First-principles data

Q: What does DFT-r2SCAN give for Ca2Ir4AlSi3 (P-4m2)?
A: The interband part of Im ε(ω) at a photon energy of 0.5 eV is 66, the interband part of Im ε(ω) at a photon energy of 0.75 eV is 43, the interband part of Im ε(ω) at a photon energy of 1 eV is 35, the interband part of Im ε(ω) at a photon energy of 1.25 eV is 29, the interband part of Im ε(ω) at a photon energy of 1.5 eV is 22 and the interband part of Im ε(ω) at a photon energy of 2 eV is 15.

Task: estimate the DFT-r2SCAN result for tetragonal ScV$_2$Ru$_3$ (P4/mmm).
Answer: interband part of Im ε(ω) at a photon energy of 3 eV 28 and interband part of Im ε(ω) at a photon energy of 5 eV 13